First-principles data

## Ga3Te2S (space group P-3m1, no. 164), P-3m1 order with 33% unlike pairs
PBEsol results
volume: 22.0 Å³/atom

## In2AuCl3 (space group P-3m1, no. 164)
r2SCAN results
formation energy: -0.57 eV/atom